Computed values

PBEsol+U gives MgCdZnSe3 (space group P6_3mc, #186) (pressurized to 3 GPa) a harmonic average of the effective mass of holes over crystal directions of 0.359 m₀.
r²SCAN+rVV10 predicts that YCo2NiGa4 (space group R-3m, #166) has a formation energy per atom of -0.4 eV/atom.
AM05 gives SrAuP (space group I-4m2, #119) a formation energy per atom of -0.8 eV/atom.
DFT-PBEsol gives ZnSiSb2 (space group Pna2_1, #33) (remark: doubtful) an electron effective mass of 0.13 m₀.